Task: estimate the PW91 result for trigonal Co3Ni2Cu in P-3m1, trigonal.
Answer: ΔHf 0.01 eV atom⁻¹

Q: What does GGA-PBE give for orthorhombic BaHfTe3 in Pnma, orthorhombic (remark: doubtful: it includes the strain energy of another functional's geometry)?
A: The ΔHf is -1.13 eV atom⁻¹.

Q: What does PET-MAD-S 1.6 (machine-learned potential) give for NbSi2C3 in P3m1?
A: The ΔHf is -0.11 eV atom⁻¹.

Task: estimate the GGA-PBE result for NaLiTaNbO6 in R3.
Answer: ΔHf -2.62 eV atom⁻¹

Q: What does SevenNet-l3i5 (machine-learned potential) give for rhombohedral Ti8C5 in R-3m, rhombohedral?
A: The ΔHf is -0.81 eV atom⁻¹.

Task: estimate the optB88-vdW result for monoclinic Ge4BiSb3Te10 in Pm, monoclinic (remark: doubtful: it includes the strain energy of another functional's geometry).
Answer: ΔHf -0.08 eV atom⁻¹

Task: estimate the PET-OMAD-S (machine-learned potential) result for a sheet of SiGe5P6.
Answer: ΔHf -0.01 eV atom⁻¹

Q: What does GGA-PBE give for tetragonal RuRhAl2 in P4/mmm, tetragonal (remark: doubtful: it includes the strain energy of another functional's geometry)?
A: The ΔHf is -0.88 eV atom⁻¹.

Q: What does LDA give for cubic Li3TlTe3 in Pm-3m, cubic (remark: doubtful: it includes the strain energy of another functional's geometry)?
A: The ΔHf is -0.48 eV atom⁻¹.

Q: What does GGA-PBEsol give for orthorhombic PtNiSi2 in Pmc2_1, orthorhombic?
A: The ΔHf is -0.65 eV atom⁻¹.

Q: What does GGA-PBE give for triclinic TaNbV2O10 in P1, triclinic (remark: doubtful: it includes the strain energy of another functional's geometry)?
A: The ΔHf is -2.50 eV atom⁻¹.

Q: What does GGA-PBEsol give for rhombohedral InCu3O2 in R-3m, rhombohedral?
A: The ΔHf is -0.43 eV atom⁻¹.

Q: What does r²SCAN give for tetragonal SrCa3Hf2Sn2O12 in P-4, tetragonal (remark: doubtful: it includes the strain energy of another functional's geometry)?
A: The ΔHf is -3.10 eV atom⁻¹.

Q: What does GGA-PBE give for cubic ordered Sn0.375Ge0.625 in P-43m, cubic (remark: doubtful: it includes the strain energy of another functional's geometry)?
A: The ΔHf is 0.05 eV atom⁻¹.

Q: What does LAK give for Ta2O5 in Pmmn (remark: doubtful: it includes the strain energy of another functional's geometry)?
A: The ΔHf is -3.21 eV atom⁻¹.
As measured, Ta2O5 (phase not stated) has a formation enthalpy of -486 kcal/mol (298 K).

Task: estimate the GGA-PBEsol result for monoclinic MgZn5S2Se3Te in Pm, monoclinic.
Answer: ΔHf -0.72 eV atom⁻¹